Simulation summary

## VCa₂O₃ in P3̄m1, No. 164
r2SCAN+U results
largest local moment: 2.22 Bohr magnetons
spontaneous magnetization: 0.00 T
ferromagnetic stabilization energy relative to the lowest competing magnetic order: -101 meV per magnetic atom

## NiTh₂C in Cmcm, No. 63
r2SCAN, harmonic results
lowest zone-centre optical mode frequency calculated with r2SCAN (negative if imaginary): 51 cm⁻¹
highest Γ-point phonon frequency without LO-TO splitting (r2SCAN): 385 cm⁻¹
min. cell-doubling phonon freq. (r2SCAN, imaginary as negative): 21 cm⁻¹
r²SCAN minimum phonon frequency (negative if imaginary, otherwise set to 0): 0 cm⁻¹
phonon cutoff frequency from r2SCAN: 406 cm⁻¹
mean vibrational frequency from the r²SCAN functional: 158 cm⁻¹

## Zn₂La₄O in Pbam, No. 55
r2SCAN results
remark: the magnetic order is undecided
net magnetization: 0.00 μB/atom

## Na2O in Fm-3m
r2SCANh results
calculated minimum direct energy gap: 3.41 eV
density: 2.50 g/cc
decomposition energy (negative if stable): -385 meV atom⁻¹
measured: density = 2.36 g/cm³

## HfTi3N in Pm-3m
r2SCAN results
incompressibility: 160 GPa

## Ta2O3(TeO3)2 in P21/c, (11-1) surface
r2SCAN results
specific surface energy: 0.80 J/m²

## ScYS₂ in R3̄m, No. 166
r2SCAN results
net magnetization: 0.00 μB/atom

## Mg2Co5B4 in Pbam, double counting: fixed, bands: r2scan, kelvin: 600
r2SCAN+DMFT at 600 K with a fixed double counting results
magnetic-ion character at the poorer band edge in DMFT, set to 0 if gapless or if a wide band determines the gap: 0.00 %
mean persistent Co moment (DMFT): 0.21 Bohr magnetons

## Ag2MgSnTe4 in I-42m
first-order quasi-harmonic phonons in HSE06 (with r2SCAN's k-mesh correction) results
HSE06 equilibrium volume at room temperature with phonon contributions: 34.04 Å3/atom
HSE06 share of the thermal expansion from γ > 0 modes offset by γ < 0 modes at room temperature: 33 %

## AgBaLiAs₂ in I4̄m2, No. 119
r2SCAN results
density: 5.87 g/cc
decomposition energy (negative if stable): -16 meV atom⁻¹
E_coh: 3.27 eV/atom
total density of states (TDOS) at EF: 0.11 per eV per atom

## HoFe6Al6 in Immm
r2SCAN results
heat of formation: -0.34 eV/atom

## CoO₂H₂ in C2/m, No. 12
r2SCAN+U+rVV10 results
density: 3.91 g/cc
decomposition energy (negative if stable): -14 meV atom⁻¹
measured: CoO2H2 (β, C6 type, P-3m1): density = 3.81 g/cm³